DFT results

PBEsol run on monoclinic Hf2S7Sn2Te (Cm), 6 GPa finished: V/N = 21 Å3/atom